Simulation summary

| crystal | system | functional | remark | TS energy vs. gas-phase reactant [eV] |
|---|---|---|---|---|
| the reaction MoF6* → MoF5* + F* on Mo(110) precovered with 5.3 NH per nm² | 1.12 nm² cell | r2SCAN+rVV10//rev-vdW-DF2 | the same calculation in rev-vdW-DF2 missed its lab check on clean surfaces' barriers; the layer rearranges into a higher form than its reference, and a lower one may exist; any barrier to entering the layer is left out; DFT didn't follow the whole path; the saddle is mainly another motion than the bond's breaking | -3.33 |
| reaction Ru(PhEt)(chd)* → Ru(cyclo[CH2CHCHCHCHCH])(PhEt)* + H* on Ru(0001) precovered with 3.8 NH per nm² | 1.59 nm² cell, PhEt: ethylbenzene, chd: 1,3-cyclohexadiene | rev-vdW-DF2 | this method missed its lab check on clean surfaces' barriers; any barrier to entering the layer is left out | -0.23 |
| reaction Rh(acac)3* → Rh(CH3C(O)CHC(CH2)O)(acac)2* + H* on Rh(111) precovered with 5.7 CO per nm² | 1.57 nm² cell, acac: acetylacetonate | rev-vdW-DF2 | this method missed its lab check on clean surfaces' barriers; any barrier to entering the layer is left out | -2.05 |
| reaction Mo(N(CH3)2)4* → Mo(N(CH3)2)3* + N(CH3)2* on Si-terminated tetragonal MoSi2(112) precovered with 6.1 Cl per nm² | A = 1.65 nm² | optB88-vdW//rev-vdW-DF2 | the same calculation in rev-vdW-DF2 missed its lab check on clean surfaces' barriers; the surface itself rearranges; the layer rearranges into a higher form than its reference, and a lower one may exist; the search may have missed a lower arrangement of the layer; may include a further rebuilding of the surface; any barrier to entering the layer is left out | -0.14 |